Calculated properties

Q: What does r2SCAN+rVV10 give for polar Pca2₁ orthorhombic ZrO₂ ((001) layer strained biaxially by -3%, no domain walls, long axis as 1 and polarization direction as 3, fluorite taken as the nonpolar reference) (remark: functionals disagree widely)?
A: The electronic (clamped-ion) part of the piezoelectric coefficient e33 is 0.71 C/m2 and the e33 (internal-strain contribution) is -1.31 C/m2.

Q: What does LDA on r2SCAN+rVV10 geometries give for an isolated MgO(210) slab of 16 cation planes built from the B1 (Fm-3m) phase (2×1 in-plane cell, uptake of 2 HF per face per 39 Å²) (remark: not checked against measurements)?
A: The surface energy γ (mean of both faces, relative to the crystal and free HF at 0 K) is -0.38 J m-2, the energy relative to the bulk rock salt (Fm-3m) phase and free HF at 0 K is -58.0 meV per cation and the ΔE per adsorbed HF with respect to the clean film (negative when adsorption is favored) is -2.836 eV.

Task: estimate the HISS result for a single N-for-O substitution in an amorphous oxide with cation composition In:Ga:Zn = 1:4:1 (3-fold O site, pre-defect distances 1.81/1.87 Å to Ga and 1.94 Å to Zn) (remark: a learned potential made the glass; not checked against measurements, and a related check on crystals missed; one site in one model).
Answer: ΔE_rxn of O vacancy filling (½N₂ reference, charge 0 → -1, EF = EC, negative when favored) -0.69 eV and ΔE_rxn of O vacancy filling (½N₂ reference, charge +2 → -1, EF = EC, negative when favored) -1.71 eV

Q: What does r2SCAN meta-GGA give for a S substitutional on O neighboring a Zr substitutional on Si in alpha-quartz silicon(IV) oxide (space group P3₂21, trigonal) (net charge 0 e) (remark: such values missed their lab check)?
A: The initial-state O 1s core-level binding energy shift relative to the pristine crystal for an atom 3.6 Å from the defect center is -0.03 eV, the initial-state ΔEB(O 1s), defective minus perfect crystal, for a single atom 3.8 Å from the defect centre (lower signed value of 2 site types there) is -0.16 eV, the initial-state O 1s core-level binding energy shift relative to the pristine crystal for an atom 3.8 Å from the defect center (higher value of 2 inequivalent site types at that distance) is -0.06 eV, the initial-state Si 2p core-level binding energy shift relative to the pristine crystal for an atom 3.8 Å from the defect center is -0.01 eV, the initial-state Si 2p core-level binding energy shift relative to the pristine crystal for an atom 3.9 Å from the defect center is -0.15 eV and the initial-state O 1s core-level binding energy shift relative to the pristine crystal for an atom 3.9 Å from the defect center is -0.17 eV.

Q: What does rev-vdW-DF2 give for Ir(CH₂CHCH₂)(ad) + H(ad) → Ir(ad) + CH₃CHCH₂(ad) on IrSi(011) (Si termination, b < a < c) (remark: this method puts whole depositions too far uphill)?
A: The reaction energy with each species adsorbed separately is 0.88 eV.

Q: What does CCSD(T)//PBE0-D3(BJ) give for the gas-phase reaction SnCl3(OEt) → SnHCl3 + MeCHO (remark: not checked against measurements)?
A: The one-step enthalpy of the transition state relative to the reactants at 298 K is 211.5 kJ/mol.

Q: What does DFT (PBEsol) give for ferroelectric HfO₂ (space group Pca2_1) with aluminum on 12.5% of the cation sites filling contiguous a-normal cation layers in succession and compensated by vacancies on 3.12% of the oxygen sites (no applied stress or strain, modeled with a Hf₂₈Al₄O₆₂ cell) (remark: not checked against measurements)?
A: The theoretical E_gap (counting any defect levels) is 4.13 eV.

Q: What does binary-encounter-Bethe (BEB) theory on Hartree-Fock orbitals with an ωB97M-V threshold give for gaseous B(allyl)Cl2 (name: (allyl)dichloroborane) (remark: not checked against measurements)?
A: The total electron ionization cross section at 70 eV is 14.6 Å², the total electron ionization cross section at 100 eV is 14.2 Å², the total electron ionization cross section at 200 eV is 11.1 Å², the total electron ionization cross section at 500 eV is 6.47 Å² and the total electron ionization cross section at 1000 eV is 3.90 Å².

Task: estimate the DFT (PBEsol) result for a single Ru adatom on two layers of pseudomorphic Ru on Cu(111) (remark: the adatom is partly embedded, or the surface buckles under it; probably depends on the cell's size; functionals disagree on its spin; the added element's arrangement is assumed).
Answer: nearest-neighbour distance to Ru at the preferred adsorption site 2.46 Å, vertical distance above the outermost atom of the clean surface, at the minimum-energy site 1.87 Å, Bader charge at the preferred adsorption site -0.01 e and adatom local spin magnetic moment, magnitude, by Hirshfeld analysis at the energetically most favourable site 0.00 Bohr magnetons

Task: estimate the r2SCAN + T-matrix and Boltzmann transport result for Ag at a substitutional site in elemental silicon (defect charge +1, concentration 1e20 cm⁻³, carrier-phonon scattering not included) (remark: this method missed its lab check on dopants that give free carriers; may not be converged in the phonon mesh; rough, as its electronic state depends on the k-points; sensitive to a small gap between the defect's levels).
Answer: thermal conductivity (lattice part, 200 K) 51.3 W/m-K, thermal conductivity (lattice part, 400 K) 34.4 W/m-K and thermal conductivity (lattice part, 600 K) 26.8 W/m-K

Task: estimate the PBEsol ΔSCF on HSE06 geometries result for a Hf atom (bonded to 5 O at 1.94 to 2.15 Å; 2.2 Å from the defect's centre; 0.8 Å into the amorphous HfO2 from the interface) at an O vacancy (charge +1; spin moment 1 μB; 2.7 Å into the amorphous HfO2 from the interface) in a stack of HfO₂ on SiO₂ (both amorphous) (remark: atoms' shifts narrowly missed their lab check; one small model of the interface; includes a wider rearrangement of the stack; the frozen core made Hf's shifts 21% too large in test molecules).
Answer: initial-state component of the Hf 4f CLS vs. the same atom in the defect-free cell 0.33 eV

Task: estimate the r2SCAN meta-GGA result for an O atom (bonded to 3 In and 1 Zn; 3.12 Å from the defect) at interstitial H (charge +1; as a hydroxyl; nearest metals Ga at 2.4 Å, Ga at 2.5 Å, In at 2.5 Å, In at 2.6 Å and Zn at 3.3 Å) in InGaZnO₄ (amorphous) (remark: not checked against measurements; a learned potential made the glass; without the cell's charged background, about 0.2 eV higher per unit of positive charge; with the core hole its sign may differ).
Answer: initial-state O 1s core-level shift (CLS) from the mean O binding energy in the defect-free film 0.03 eV and defect-induced initial-state shift in the O 1s binding energy of the same atom 0.10 eV